Sn on one top-plane Si site of the Si-terminated C49-TiSi₂(021) surface, axis setting a < c < b / r2SCAN+rVV10 on rescaled rev-vdW-DF2 geometries (remark: the same calculation in rev-vdW-DF2 missed its lab check on pure metals; the real surface would probably be partly covered by its own adatoms) / substitution energy (Sn taken from solid α-Sn, Si returned to solid Si) -0.26 eV / segregation energy (from the like site 5.4 Å deep, negative if this site is favored) -1.84 eV